DFT results

compound, symmetry, system, functional, remark, result
amorphous InGaZnO4 of low density (5.24 g/cm³), -, "Ga atom (with a share of the trapped electrons; neighbours O at 1.81 and 1.94 Å; H at 1.82 Å; nearest metal In at 2.61 Å; 1.72 Å from the defect) at an O vacancy holding one H (charge -1; as H on metal; the missing O was bonded to 2 Ga and 1 Zn; nearest metals Ga at 1.7 Å, Ga at 1.8 Å, Zn at 3.1 Å, Zn at 3.3 Å and In at 3.4 Å)", r2SCAN, "a learned potential made the glass; metals trap two of the electrons, and in HSE06 such forms are almost never as stable as charge +1", increase in s-electron count within the atomic sphere relative to the same atom without the defect 0.14
dissociative electron attachment to gas-phase MoBr3 yielding MoBr2⁻ + Br, -, -, CCSD(T)//ωB97X-D3(BJ), not checked against measurements, 0 K thermochemical threshold energy 0.60 eV
HfO2, P21/c, "baddeleyite structure, axes a < b < c, β = 100°, in tension along [100], other stresses relaxed", PBEsol, not checked against measurements; the crystal gives way abruptly, engineering strain at the peak of the tensile stress–strain curve 12.2 %
a 6-atom Ru cluster on Rh(111), -, unreacted with the surface, RPBE, the same calculation in r2SCAN+rVV10 missed its lab check; its magnetic state differs between methods, energy of the heaped or upright form less the flat-lying form 0.75 eV
Sn-doped Σ5 (001) twist grain boundary in bcc Mo, -, solute coverage of one atom per 0.99 nm², RPBE, the same calculation in r2SCAN missed its lab check, "lowest segregation energy, referenced to a substitutional site in bulk Mo (negative values favour segregation) -0.72 eV"
aqueous half-reaction [MoO(OH)(H2O)4]²⁺ + e⁻ ⇌ [Mo(OH)3(H2O)3]⁺, -, -, r2SCAN-D4/SMD//B3LYP-D4 with 12 explicit outer waters, the method's mean absolute error on like measurements is 0.30 V, standard reduction potential vs. SHE -0.25 V
vacuum-separated ZrO2 (-101) slab containing 16 cation layers and constructed from the monoclinic structure (space group P21/c), -, uncovered surfaces, one-shot HSE06 on r2SCAN+rVV10 orbitals and geometries, not checked against measurements; the k-mesh can miss a band edge, "electron affinity from the bulk CBM, averaged over both surfaces 1.98 eV"
Al(CH3)F2* → Al(CH3)F* + F* on Al/Ir-terminated IrAl(110), -, -, harmonic transition-state theory on optB88-vdW//rev-vdW-DF2, the same calculation in rev-vdW-DF2 missed its lab check on barriers, log10 of the forward rate coefficient in s⁻¹ at 200 °C 6.0; log10 of the forward rate coefficient in s⁻¹ at 300 °C 7.3; log10 of the forward rate coefficient in s⁻¹ at 400 °C 8.2; base-10 logarithm of the per-site reverse rate constant in s⁻¹ at 300 °C and unit coverages 12.4; log10 of the reactive sticking probability at 300 °C 0.0